Calculated properties

formula, case, theory, remark, result
the reaction CHCHCHCHCCHCH* → CHCHCCHCHCHC* + H* on Rh(100), -, RPBE//rev-vdW-DF2, not checked against measurements, reaction energy (each species adsorbed separately) -0.08 eV
reaction Ti(CH3)2Cp2* + H* → Ti(CH3)Cp2* + CH4* on Si/Ti-terminated C54-TiSi2(131) (axes a < b < c), -, r²SCAN+rVV10//rev-vdW-DF2, "this method puts whole depositions too far uphill; an adsorbate's ring lies on the surface, and has nearly left its metal", reaction energy (each species adsorbed separately) -1.52 eV
non-crystalline Zr2Al2O7, "reaction Al-O + HCl → Al-Cl + H-O of one molecule with one Al-O bond, at one 1.83 Å bond picked as typical, with the attacked Al bonded to 4 O, and the leaving O to 3 Al and 1 Zr at angles of 92°, 101° and 110° to the bond", r²SCAN+rVV10, this method missed its lab check on reaction energies; a learned potential made the glass; other bonds change too; the search is unsure in glasses with a metal; the molecule falls apart with no barrier; the attacked bond doesn't fully break; includes a lasting rearrangement of the glass, "reaction energy (from the free gas and the empty glass, negative if favourable) 1.85 eV"
"hydroxylated monoclinic ZrO2(-111), with 2.3 terminal OH, 2.3 bridging OH and 2.3 H2O per nm²", "reaction O-H* + AlCl3 → O-AlCl2* + HCl (first ligand exchange), 1.33 nm² cell", RPBE//r²SCAN+rVV10, not checked against measurements; other bonds change too, "reaction energy (from the separated reactants to the separated products) -0.87 eV; reaction energy (from the separated reactants to the adsorbed products, before desorption) -1.08 eV; desorption energy of the gaseous product 0.21 eV"
amorphous InGaZnO4, "reaction Ga-O + HBr → Ga-Br + H-O of one molecule with one Ga-O bond, at one 1.89 Å bond picked as typical, with the attacked Ga bonded to 5 O, and the leaving O to 2 Ga, 1 Zn and 1 In at angles of 97°, 99° and 136° to the bond", r²SCAN+rVV10, this method missed its lab check on reaction energies; a learned potential made the glass; other bonds change too; the search is unsure in glasses with a metal; the molecule falls apart with no barrier; the attacked bond doesn't fully break; includes a lasting rearrangement of the glass, "reaction energy (from the free gas and the empty glass, negative if favourable) 0.92 eV"
the reaction SiH4* → SiH3* + H* on Ru(10-15) precovered with 1.8 acac per nm², "1.69 nm² cell, acac: acetylacetonate", RPBE//rev-vdW-DF2, not checked against measurements; an adsorbed state may be short-lived; it may split as it lands, reaction energy (each species adsorbed separately) -0.21 eV
formation of N(CH3)2* and SiH3* from SiH3N(CH3)2* on the Si-terminated (10-12) face of TaSi2 precoated with silicon at 11.8 at./nm², 1.53 nm² cell, rev-vdW-DF2, not checked against measurements, reaction energy (each species adsorbed separately) -0.62 eV
decomposition of surface-bound CH2CHC to surface-bound CHCHC and hydrogen adatom on Ir(100), -, r²SCAN+rVV10//rev-vdW-DF2, not checked against measurements, reaction energy (each species adsorbed separately) -0.26 eV
Si2H6* + I* → SiH3SiH2* + HI* on Si-terminated NbSi2(10-12) with an I precoverage of 5.2 per nm², 1.53 nm² cell, optB88-vdW//rev-vdW-DF2, "not checked against measurements; the surface itself rearranges; an adsorbed state may be short-lived; the layer rearranges into a higher form than its reference, and a lower one may exist", reaction energy (each species adsorbed separately) 0.57 eV
hydroxylated alpha-phase Al2O3(0001) carrying 5.1 on-top OH and 5.1 bridging OH per nm², "etch step *Al + *OH + HBr(g) → *Al-Br + H2O(g) (HBr turning OH into H2O), 1.37 nm² cell", rev-vdW-DF2//r²SCAN+rVV10, not checked against measurements, "reaction energy (from the separated reactants to the separated products, at the best site found) -0.33 eV"
non-crystalline As2Se3, "reaction As-Se + HCl → As-Cl + H-Se of one molecule with one As-Se bond, mean over 3 typical bonds", rev-vdW-DF2 on r²SCAN+rVV10 geometries, the same calculation in r2SCAN+rVV10 missed its lab check on reaction energies; a learned potential made the glass; many such bonds gave no path; at some sites it includes a lasting rearrangement of the glass, "reaction energy (from the free gas and the empty glass, negative if favourable) 0.28 eV"
the reaction CH2CO* → CH2* + CO* on Al/Ru-terminated RuAl(110), -, r²SCAN+rVV10//rev-vdW-DF2, not checked against measurements; the slab's lower magnetic state isn't used, reaction energy (each species adsorbed separately) -0.67 eV
"silicon-rich a-SiN:H ([H] = 13 at.%, cell composition Si52N56H16)", "reaction Si-H + HBr → Si-Br + H2 of one molecule with one Si-H bond, at one 1.48 Å bond picked as typical, with the attacked Si bonded to 1 H, 2 N and 1 Si, and the leaving H to 1 Si", PBE0-D3(BJ) on r²SCAN+rVV10 geometries, the same calculation in r2SCAN+rVV10 missed its lab check on reaction energies; the glass is a bond-switching model, "reaction energy (from the free gas and the empty glass, with the by-product removed to the gas, negative if favourable) -0.29 eV"
"Si(100)-(2×1), with one F on each dimer atom", "etch step (*Si)2CF2 + F(g) → (*Si)CF3 + *Si• (F• breaking the C-Si back bond, from the C side; once the site has reacted with 1 F2; C in place of the reacting Si atom), 1.18 nm² cell", r²SCAN+rVV10, not checked against measurements; its electronic state is in doubt, reaction energy (from the separated reactants to the product) -2.79 eV
clean AlN(0001)-2×2 with Al adatoms, "reaction AsH3(g) → AsH2* + H* (dissociative adsorption; AsH2 goes to the Al rest atom and H to the Al adatom) at an adatom and the nearest rest atom (bare Al and bare Al), 1.00 nm² cell", RPBE//r²SCAN+rVV10, not checked against measurements; one fragment hasn't reached its own site; other bonds change too, reaction energy (from the separated reactants to the product) -1.43 eV
chlorine transfer from adsorbed Al(N(CH3)2)Cl to the Al-terminated Ni2Al3(10-11) surface leaving adsorbed Al(N(CH3)2), -, RPBE//rev-vdW-DF2, this method puts whole depositions too far uphill, reaction energy (each species adsorbed separately) 0.09 eV
reaction Al(CH3CH(CH2)CH3)(dmap)* → Al(CH3CH(CH2)CH3)* + dmap* on Al-terminated NiAl(100), dmap: 1-dimethylamino-2-propoxide, optB88-vdW//rev-vdW-DF2, this method puts whole depositions too far uphill, reaction energy (each species adsorbed separately) -0.30 eV
reaction Rh(Cp)* → Rh(cyclo[CCHCHCHCH])* + H* on Si-terminated MnP-type RhSi(011) (axes b < a < c) precovered with 15.2 Si per nm², 1.58 nm² cell, RPBE//rev-vdW-DF2, this method puts whole depositions too far uphill; the surface itself rearranges; an adsorbed state may be short-lived, reaction energy (each species adsorbed separately) -0.24 eV
reaction Ni(acac)* → Ni* + acac* on Ni/Si-terminated NiSi(010) (axes b < a < c), acac: acetylacetonate, RPBE//rev-vdW-DF2, this method puts whole depositions too far uphill, reaction energy (each species adsorbed separately) -1.31 eV
the reaction SiBrCl* → SiCl* + Br* on Si-terminated ZrSi2(021) (axes c < a < b), -, RPBE//rev-vdW-DF2, not checked against measurements, reaction energy (each species adsorbed separately) -0.87 eV
non-crystalline Ta3N5, "reaction Ta-N + NH3 → Ta-NH2 + H-N of one molecule with one Ta-N bond, at one 2.06 Å bond picked as typical, with the attacked Ta bonded to 5 N, and the leaving N to 4 Ta at angles of 100°, 112° and 134° to the bond", r²SCAN on r²SCAN+rVV10 geometries, the same calculation in r2SCAN+rVV10 missed its lab check on reaction energies; a learned potential made the glass; other bonds change too; the search is unsure in glasses with a metal; the attacked bond doesn't fully break, "reaction energy (from the free gas and the empty glass, negative if favourable) 1.84 eV"
the reaction CH2CH* → CH2* + CH* on Al/Cu-terminated η2-CuAl(001) (axes b < c < a), -, RPBE//rev-vdW-DF2, not checked against measurements, reaction energy (each species adsorbed separately) 0.04 eV
the reaction Si2H6* → 2 SiH3* on Si-terminated PtSi(011) (axes b < a < c) precovered with 4.4 PF3 per nm², 1.58 nm² cell, RPBE//rev-vdW-DF2, not checked against measurements; the layer rearranges into a lower form than its reference; an adsorbed state may be short-lived; the search may have missed a lower arrangement of the layer, reaction energy (each species adsorbed separately) -0.72 eV
reaction Mo(N(CH3)2)4* → Mo(CH3NCH2)(N(CH3)2)3* + H* on Mo/Si-terminated tetragonal MoSi2(110), -, optB88-vdW//rev-vdW-DF2, this method puts whole depositions too far uphill, reaction energy (each species adsorbed separately) -0.02 eV
the reaction AlH2* + CuI* → AlH2I* + Cu* on Al/Cu-terminated θ-CuAl2(101), -, optB88-vdW//rev-vdW-DF2, this method puts whole depositions too far uphill, reaction energy (each species adsorbed separately) -0.02 eV
"Ge(111) with a full layer of H, one on each top Ge atom", "etch step (*Ge)2GeI2 → the surface without it + GeI2(g) (GeI2 leaving; once the site has reacted with 1 HI), 1.25 nm² cell", r²SCAN+rVV10, this method missed its lab check on desorption, reaction energy (to the separated products) 2.10 eV
reaction Al(CH3)3* + ZrCl4* → Al(CH3)3Cl* + ZrCl3* on D0₂₃-structured ZrAl3(110) with Al termination, -, optB88-vdW//rev-vdW-DF2, this method puts whole depositions too far uphill, reaction energy (each species adsorbed separately) 1.04 eV
reaction TaCp2* → Ta(cyclo[CCHCHCHCH])(Cp)* + H* on N-terminated ε-TaN(10-11), -, optB88-vdW//rev-vdW-DF2, "this method puts whole depositions too far uphill; an adsorbate's ring lies on the surface, and has nearly left its metal", reaction energy (each species adsorbed separately) -1.20 eV
unpassivated Co(0001) surface, "reaction SiH3(NiPr2) → SiH3* + NiPr2* (dissociative adsorption), 0.84 nm² cell", rev-vdW-DF2//r²SCAN+rVV10, not checked against measurements; crowded by its periodic images, reaction energy (from the separated reactants to the product) -1.91 eV
the reaction Si2H6* → SiH3SiH2* + H* on Si-terminated NiSi2(111) precovered with 9.5 Cl per nm², 1.15 nm² cell, RPBE//rev-vdW-DF2, "not checked against measurements; the surface itself rearranges; the layer rearranges into a higher form than its reference, and a lower one may exist", reaction energy (each species adsorbed separately) 1.64 eV
unpassivated clean AlSb(110) surface, "reaction GaCl3(g) → GaCl2* + Cl* (dissociative adsorption; GaCl2 goes to the Sb atom and Cl to the Al atom) at two bonded surface atoms (bare Al and bare Sb), 1.61 nm² cell", r²SCAN+rVV10, not checked against measurements; other bonds change too, reaction energy (from the separated reactants to the product) -2.18 eV
amorphous MgSiO3, "reaction Mg-O + HCl → Mg-Cl + H-O of one molecule with one Mg-O bond, lowest found in a search over such bonds", r²SCAN+rVV10, this method missed its lab check on reaction energies; a learned potential made the glass; the search is unsure in glasses with a metal; the attacked bond doesn't fully break, "reaction energy (from the free gas and the empty glass, negative if favourable) -1.76 eV"